DFT results

DFT-r2SCAN run on TiSn9O20 (11-1) in C2/m finished: surface energy per unit area = 1.40 J/m^2
RPBE run on ReB3 (rhenium triboride) in P-6m2, (10-10) surface finished: energy of carbon adsorption with the revised Perdew–Burke–Ernzerhof (RPBE) functional = 1.70 eV